We ran PBEsol on HSE06 geometries on a chlorine substitutional on oxygen next to a nitrogen substitutional on oxygen (Cl(O)–N(O)) in m-zirconium dioxide (charge +1, spin 1/2, on the O site with 3 Zr at a mean 2.09 Å and the O site with 3 Zr at a mean 2.09 Å, about C1 symmetry, nucleus: Zr with 5 O at 2.05 to 2.19 Å, 1 N at 2.23 Å and 1 Cl at 2.45 Å, 2.23 Å from the atom with the most spin) (remark: this charge is never the stable one; the isotropic part lacks core polarization) and found that its axial ⁹¹Zr hyperfine coupling b (A∥ = a + 2b) is 0.37 MHz.